With BEEF-vdW on rev-vdW-DF2 geometries, we obtain for an ordered monolayer of the amine C12H27N (R-NH2 → RNH2*, R = dodecyl) on bare (101)-oriented anatase TiO2 substrate (packing density 2.58 molecules/nm², 1 per supercell) (remark: this kind of calculation missed its lab check; such changes were mostly too negative) a change in work function after coating, taken as the vacuum-level step with band bending neglected of -1.83 eV. With optB88-vdW on rev-vdW-DF2 geometries, we obtain for an ordered monolayer of the carboxylic acid C5H10O2 (R-COOH → RCOO* + ½ H2, R = butyl) on (111) face of bare copper (packing density 5.21 molecules/nm², 2 per supercell) (remark: this kind of calculation missed its lab check; such changes were mostly too negative; noisy by about 0.05 eV) a work function shift relative to the uncoated surface of -0.99 eV. With optB88-vdW on rev-vdW-DF2 geometries, we obtain for an ordered monolayer of the carboxylic acid C13H26O2 (R-COOH → RCOO* + H*, R = dodecyl, H* on a surface anion) on bare monoclinic WO3(001) substrate (packing density 3.69 molecules/nm², 2 per supercell) (remark: this kind of calculation missed its lab check; such changes were mostly too negative; protons moved, so the layer isn't quite the equation's product) a change in work function after coating, taken as the vacuum-level step with band bending neglected of -1.92 eV. With BEEF-vdW on rev-vdW-DF2 geometries, we obtain for an ordered monolayer of the phosphonic acid C10H6F17O3P (R-PO(OH)2 → RPO3H* + ½ H2, R = 1H,1H,2H,2H-perfluorodecyl) on bare Mo(110) (2.38 molecules per nm², 1 per cell) (remark: this kind of calculation missed its lab check; such changes were mostly too negative) a work function shift relative to the uncoated surface of -0.66 eV. Calculations on an ordered monolayer of the carboxylic acid C19H38O2 (R-COOH → RCOO* + H*, R = octadecyl, H* on a surface anion) on bare α-Al2O3(0001) (3.41 molecules per nm², 2 per cell) with optB88-vdW on rev-vdW-DF2 geometries (remark: this kind of calculation missed its lab check; such changes were mostly too negative) yield a change in work function after coating, taken as the vacuum-level step with band bending neglected of -0.76 eV. With r²SCAN+rVV10 on rev-vdW-DF2 geometries, we obtain for an ordered monolayer of the phosphonic acid C6H6F9O3P (R-PO(OH)2 → RPO3H* + ½ H2, R = 1H,1H,2H,2H-perfluorohexyl) on bare W(110) (2.36 molecules per nm², 1 per cell) (remark: this kind of calculation missed its lab check; such changes were mostly too negative) a work function shift relative to the uncoated surface of -1.83 eV. With r²SCAN+rVV10 on rev-vdW-DF2 geometries, we obtain for an ordered monolayer of the alcohol C4H10O (R-OH → RO* + H*, R = butyl, H* on a surface anion) on bare monoclinic HfO2(001) substrate (packing density 3.79 molecules/nm², 1 per supercell) (remark: this kind of calculation missed its lab check; such changes were mostly too negative) a change in work function after coating, taken as the vacuum-level step with band bending neglected of -1.46 eV. Calculations on an ordered monolayer of the alkene C10H20 (Si-H* + R-CH=CH2 → Si-CH2CH2R*, R = octyl) on H-capped Si(111) (every first-layer Si bearing a single H) (packing density 5.21 molecules/nm², 2 per supercell) with rev-vdW-DF2 (remark: this kind of calculation missed its lab check; such changes were mostly too negative) yield a change in work function after coating, taken as the vacuum-level step with band bending neglected of -0.89 eV. With rev-vdW-DF2, we obtain for an ordered monolayer of the amine C8H19N (R-NH2 → RNH2*, R = octyl) on bare monoclinic ZrO2(-111) substrate (packing density 4.51 molecules/nm², 2 per supercell) (remark: this kind of calculation missed its lab check; such changes were mostly too negative) a change in work function after coating, taken as the vacuum-level step with band bending neglected of -2.47 eV. With BEEF-vdW on rev-vdW-DF2 geometries, we obtain for an ordered monolayer of the sulfonic acid C12H26O3S (R-SO3H → RSO3* + H*, R = dodecyl, H* on a surface anion) on bare Cu2O(111) (4.84 molecules per nm², 3 per cell) (remark: this kind of calculation missed its lab check; such changes were mostly too negative; a non-stoichiometric surface may be more stable; not every molecule is bonded to the surface; protons moved, so the layer isn't quite the equation's product; includes a rearrangement of the surface) a change in work function after coating, taken as the vacuum-level step with band bending neglected of -0.28 eV. Calculations on an ordered monolayer of the amine C8H19N (R-NH2 → RNH2*, R = octyl) on bare Co(0001) (5.44 molecules per nm², 2 per cell) with rev-vdW-DF2 (remark: this kind of calculation missed its lab check; such changes were mostly too negative) yield a work function shift relative to the uncoated surface of -3.20 eV. With r²SCAN+rVV10 on rev-vdW-DF2 geometries, we obtain for an ordered monolayer of the thiol C11H22S (R-SH → RS* + ½ H2, R = undec-10-enyl) on (0001) face of bare ruthenium (packing density 3.97 molecules/nm², 1 per supercell) (remark: this kind of calculation missed its lab check; such changes were mostly too negative) a work function shift relative to the uncoated surface of -2.03 eV.